Computed values

1. CoNi2Cu in P2/m, -3.6% biaxial strain in the (010) plane, other dimensions held: GGA-PBEsol net magnetic moment 0.7 μB/atom
2. rhombohedral CdMnSeTe in R3m, rhombohedral, uniaxial strain ∥ [0001]: +1%: DFT-LDA (remark: not the ground state) net magnetic moment 1.2 μB/atom